Formula  Case  Method  Remark  Result
clean AlN(11-20)  reaction Ga(C2H5)3(g) → Ga(C2H5)2* + C2H5* (dissociative adsorption; Ga(C2H5)2 goes to the N atom and C2H5 to the Al atom) at two bonded surface atoms (bare Al and bare N), 1.07 nm² cell  r²SCAN+rVV10  -  change in the cell's outward dipole (at the transition state, from the surface before the step) 0.42 e Å; change in the cell's outward dipole (with the products adsorbed, from the surface before the step) 0.40 e Å
H-terminated Ge(111) (one H per surface Ge atom)  etch step (*Ge)3Ge(OH) + H2O(g) + NH3(g) → (*Ge)2Ge(OH)2 + *GeH + NH3(g) (H2O breaking the Ge-Ge back bond, with NH3 as the proton's relay), cell area 1.25 nm²  r²SCAN+rVV10  -  change in the cell's outward dipole (at the transition state, from the surface before the step) 0.25 e Å; Hirshfeld charge of the reacting O atom (at the transition state) -0.31 e; Hirshfeld charge of the reacting N atom (at the transition state) -0.16 e; change in the cell's outward dipole (after the step, with any gaseous product gone, from the surface before the step) -0.05 e Å
β-Si3N4(0001) with 6.0 NH2 and 6.0 NH per nm²  etch step (*N)2(*NH)Hf(NH2) + HF(g) → (*N)2(*NH)HfF + NH3(g) (HF replacing NH2; Hf in place of the reacting Si atom; the site also has a dative bond to *NH), 1.50 nm² cell  r²SCAN+rVV10  -  change in the cell's outward dipole (after the step, with any gaseous product gone, from the surface before the step) -0.22 e Å
(2×1)-reconstructed Si(001) slab with the remaining surface sites capped by H atoms  reaction Ga(CH3)2* + H* → GaCH3* + CH4(g) (elimination from an adsorbed fragment; the group's CH3 leaves with the other site's H, and its Ga atom bonds to that site) at the two atoms of one dimer (Si-Ga(CH3)2 and Si-H), cell area 2.36 nm²  r²SCAN+rVV10  -  change in the cell's outward dipole (at the transition state, from the surface before the step) 0.22 e Å; Hirshfeld charge of the reacting Si atom (at the transition state) -0.04 e; Hirshfeld charge of the reacting H atom (at the transition state) 0.00 e; Hirshfeld charge of the reacting Ga atom (at the transition state) 0.29 e; Hirshfeld charge of the reacting C atom (at the transition state) -0.17 e; change in the cell's outward dipole (after the step, with any gaseous product gone, from the surface before the step) 0.15 e Å
amorphous SiO2 with 1.4 free OH per nm²  etch step (*O)3SiF + HF(g) + NH3(g) → (*O)2SiF2 + *OH + NH3(g) (HF breaking the Si-O back bond, with NH3 as the proton's relay), at the Si that starts bonded to F at 1.58, O at 1.63, O at 1.63 and O at 1.65 Å, whose 1.65 Å bond breaks, 1.45 nm² cell  r²SCAN+rVV10  one patch of a glass that a learned potential made; one site of one small amorphous model; the saddle covers only a later part of the step; the surface is metastable, as it has a lower form  change in the cell's outward dipole (at the transition state, from the surface before the step) 0.91 e Å
H-covered Si0.5Ge0.5(100) surface (2×1, 1 H on each dimer atom)  etch step (*GeH)(*Si)2Si(OH) + H2O(g) + H2O(g) → (*Si)2Si(OH)2 + *GeH2 + H2O(g) (H2O breaking the Si-Ge dimer bond, with a second H2O as the proton's relay), scission of the 2.47 Å bond at the Si center initially coordinated by one O (1.66 Å), two Si (2.35, 2.36 Å) and one Ge (2.47 Å), 1.22 nm² cell  r²SCAN+rVV10  one random arrangement of the alloy  change in the cell's outward dipole (after the step, with any gaseous product gone, from the surface before the step) -0.03 e Å
4H-SiC(11-20) with hydrogen surface termination  reaction NH3(g) + H* → NH2* + H2(g) (exchange with a surface group; the two bonds swap partners) at a surface Si atom, cell area 1.07 nm²  r²SCAN+rVV10  -  change in the cell's outward dipole (at the transition state, from the surface before the step) 0.27 e Å; change in the cell's outward dipole (after the step, with any gaseous product gone, from the surface before the step) 0.15 e Å
bare wurtzite ZnO(10-10)  reaction H2 → H* + H* (dissociative adsorption), 1.34 nm² cell  r²SCAN+rVV10  a product with both H on O may be much lower  change in the cell's outward dipole (with the products adsorbed, from the surface before the step) 0.00 e Å
bare (111)-oriented bixbyite In2O3 surface  etch step CF3I(g) → CF3 (on 1 O) + I (on 3 In) (CF3I breaking its C-I bond), cell area 1.78 nm²  r²SCAN+rVV10  -  change in the cell's outward dipole (with the products adsorbed, from the surface before the step) -0.27 e Å